MnCrCo2Ge2 (C2/m)
functional: N12
remark: doubtful: it includes the strain energy of another functional's geometry
energy of mixing ΔE<sub>mix</sub> (reference states: MnCoGe and CrCoGe, both in space group P63/mmc): -2.725 meV per atom